Within DFT-r2SCAN, Sn_Ga + F near the interface of amorphous Al2O3 on amorphous InGaZnO4 (d_int = 2.5 Å (in a-InGaZnO4, from interface #1)) (remark: one site in one model; shallow levels aren't counted; includes a wider rearrangement of the stack) is found to have a Fermi-level-independent charge state in the band gap of amorphous InGaZnO4 of 0.00 e.